- Rh atom inserted into amorphous Zn$_2$SiO$_4$, charge +3, Fermi level at mid-gap, mean over cells' lowest sites: DFT (r2SCAN) (remark: not checked against measurements; a learned potential made the glass) incorporation energy with respect to bulk Rh 2.32 eV, insertion energy relative to an isolated Rh atom -3.09 eV
- added Pd atom in a-SiN:H (H content 20 at.%), charge +2, Fermi level at mid-gap, mean over cells' lowest sites: PBEsol on r2SCAN geometries (remark: not checked against measurements; the glass is a bond-switching model; the guest binds to a flaw of the glass in some cells) incorporation energy with respect to bulk Pd 3.17 eV, insertion energy relative to an isolated Pd atom -1.27 eV
- Pd atom inserted into amorphous Ta$_4$N, relaxed from the largest voids, mean over sites: PBEsol on r2SCAN geometries (remark: not checked against measurements; a learned potential made the glass) incorporation energy with respect to bulk Pd -0.75 eV
- MoP [P$\bar{6}$m2], Os$_{\mathrm{i}}$ defect: RPBE on r2SCAN geometries (remark: not checked against measurements) heat of solution of Os from bulk osmium 6.37 eV
- Re [P6$_3$/mmc], Rh$_{\mathrm{Re}}$ defect: RPBE on r2SCAN geometries (remark: not checked against measurements) heat of solution of Rh from bulk rhodium -0.48 eV
- NiSi$_2$ [Fm$\bar{3}$m], Zn$_{\mathrm{Ni}}$ defect, rich limits set by the pure elements or spontaneous vacancies, ignoring other compounds: PBEsol on r2SCAN geometries (remark: not checked against measurements) Zn impurity formation energy in the Ni-rich limit, referenced to bulk Zn 3.15 eV, Zn impurity formation energy in the Si-rich limit, referenced to bulk Zn 1.79 eV
- HfB$_2$ [P6/mmm], Fe$_{\mathrm{Hf}}$ defect, rich limits set by the pure elements or spontaneous vacancies, ignoring other compounds: RPBE on r2SCAN geometries (remark: not checked against measurements; may not be converged with the cell's size) Fe impurity formation energy in the Hf-rich limit, referenced to bulk Fe 3.61 eV, Fe impurity formation energy in the B-rich limit, referenced to bulk Fe 0.68 eV
- TiAl$_3$ [I4/mmm], He$_{\mathrm{i}}$ defect, most stable site, He next to 1 Ti and 4 Al, He taken from He gas: PBEsol on rescaled r2SCAN geometries (remark: not checked against measurements) solution energy without ZPE correction 3.19 eV, energy of dissolution (r2SCAN ZPVE included) 3.30 eV
- titanium carbide TiC [Fm-3m], K atom occupying a Ti lattice site, chemical potentials bounded by the elemental phases or spontaneous vacancy formation, competing compounds not considered: DFT (r2SCAN) (remark: not checked against measurements) K impurity formation energy in the Ti-rich limit, referenced to bulk K 10.62 eV, K impurity formation energy in the C-rich limit, referenced to bulk K 9.82 eV
- tungsten carbide W₂C [P-31m], Mn atom occupying a C lattice site, lowest-energy inequivalent site, rich limits bounded by the elemental phases or spontaneous vacancy formation, competing compounds not considered: PBEsol on r2SCAN geometries (remark: not checked against measurements) Mn impurity formation energy in the W-rich limit, referenced to bulk Mn 3.46 eV, Mn impurity formation energy in the C-rich limit, referenced to bulk Mn 3.67 eV
- RuO$_2$ [P4$_2$/mnm], N$_{\mathrm{i}}$ defect, most stable site, N takes a site of O and pushes that atom out, N next to 1 O, host O displaced off the lattice sites, N taken from NH3 with release of H2: RPBE on rescaled r2SCAN geometries (remark: not checked against measurements; run without spin, though r2SCAN would give the crystal moments) solution energy without ZPE correction 4.97 eV, energy of dissolution (r2SCAN ZPVE included) 4.57 eV
- Ni atom inserted into amorphous MgAl$_2$O$_4$, charge 0, mean over cells' lowest sites: DFT (r2SCAN) (remark: not checked against measurements; a learned potential made the glass) incorporation energy with respect to bulk Ni 2.45 eV, insertion energy relative to an isolated Ni atom -2.14 eV